Simulation summary

1. beta-silicon carbide, (1 1 0) surface, H-capped slab of thickness 15.5 Å: HSE06 ionization potential 5.69 eV
2. CsKTe₃ (Cmc2₁, #36): GGA-PBE lowest optical phonon at the zone centre (negative if imaginary) 27.93 cm⁻¹